Calculated properties

| compound | space group | theory | directionally averaged hole effective mass (harmonic mean) [m0] | mixing energy relative to Zn3SeTe2 and Zn3STe2 in the C222 structure [meV/atom] |
|---|---|---|---|---|
| Zn6SeSTe4 | C2 | DFT (PBEsol) | 0.216 | 0.026 |